DFT results

Rb2Zr(IO3)6 [R-3], at 600 K
functional: r2SCAN
phonon frequency below which 50% of the heat is carried: 33 1/cm
phonon frequency below which 90% of the heat is carried: 312 1/cm